DFT results

| crystal | case | theory | remark | result |
|---|---|---|---|---|
| unsupported 6-cation-layer (001) slab cleaved from ferroelectric o-Hf<sub>0.5</sub>Zr<sub>0.5</sub>O<sub>2</sub> (Pca21) | polar axis c, Hf and Zr in alternate planes, 1×2 cell, with 2 × (OH⁻ added on the positive face and H⁺ added on the negative face), doped with 1 Ce for Hf per 53 Å² cell, dopants in the middle layers | PBEsol on r2SCAN+rVV10 geometries | not checked against measurements | E<sub>sol</sub> per Ce (fluorite CeO<sub>2</sub> → monoclinic HfO<sub>2</sub>) 0.463 eV per Ce |
| a free-standing (-111) film of 6 cation layers cut from monoclinic (P21/c) ZrO2 | bare, doped with 1 Ce for Zr per 44 Å² cell, dopants in the middle layers | r2SCAN+rVV10 | not checked against measurements | E<sub>sol</sub> per Ce (fluorite CeO<sub>2</sub> → monoclinic ZrO<sub>2</sub>) 0.845 eV per Ce; absolute change in vacuum-level offset upon doping 0.06 eV |